An Au-on-Rh substitution (next to 3 Ge and 8 Zn) in ordered RhZn2Ge0.5Si0.5 in P-6m2, #187 (1 of 8 replaced) was studied in HSE, where its N(E) within ~0.4 eV of EF equals 0.139 states/eV per atom.
A Se-on-S substitution (4-fold site) in Sc3S4 in P-1, #2 (1 of 16 replaced) was studied in BEEF-vdW, where its N(E) within ~0.4 eV of EF equals 0.333 states/eV per atom.
Within GGA-PBEsol, ordered Hf2CoNiSi2.5Ge1.5 in Cm, #8 is found to have a N(E) within ~0.4 eV of EF of 0.380 states/eV per atom and an energy relative to the composition-weighted average of Hf2CoNiSi4 and Hf2CoNiGe4 in their Pm forms of 9.993 meV/atom.
Within GGA-PBEsol, Ga substituting for Pt (8-fold site) in Ca2Pt6Pd2P in Cm (1 in 18) is found to have a N(E) within ~0.4 eV of EF of 0.455 states/eV per atom.
Within HSE, V2Cr2GaSe8 in Imm2 is found to have a N(E) within ~0.4 eV of EF of 0.097 states/eV per atom, a spin polarisation in the vicinity of the Fermi level of 98.39 % and a highest spin moment of any atom of 3.116 μ_B.
A Ni-on-vanadium substitution (site 2 of 2) in V4AuC2S in P-6m2, #187 (1 of 16 replaced) was studied in r2SCAN+rVV10, where its N(E) within ~0.4 eV of EF equals 0.645 states/eV per atom.
Within HSE, a neutral Ca vacancy in CaZn4Al2 in I4/mmm (28-atom cell) is found to have a N(E) within ~0.4 eV of EF of 0.283 states/eV per atom.
A neutral As monovacancy in Sc5Pd2As in Fmmm, #69 (periodic cell with 32 atoms) was studied in r²SCAN, where its N(E) within ~0.4 eV of EF equals 0.876 states/eV per atom.
Sc2Cu2Zn in P4/mbm, #127 was studied in GGA-PBEsol, where its N(E) within ~0.4 eV of EF equals 0.829 states/eV per atom.
A Pd-on-Rh substitution in full-Heusler Rh2NiSn (1 of 16 replaced) was studied in GGA-PBEsol, where its N(E) within ~0.4 eV of EF equals 1.234 states/eV per atom, its total magnetization of the cell equals 6.822 μ_B and its highest spin moment of any atom equals 0.559 μ_B.
Within BEEF-vdW, a Pt-on-Cu substitution in Ti2Ta2Ru3Cu in R3m, #160 (1 of 4 replaced) is found to have a N(E) within ~0.4 eV of EF of 0.836 states/eV per atom.
Within r2SCAN+rVV10, neutral interstitial B in Sr2NiCu3Si2 in P3m1, #156 (periodic cell with 32 atoms) is found to have a N(E) within ~0.4 eV of EF of 0.363 states/eV per atom.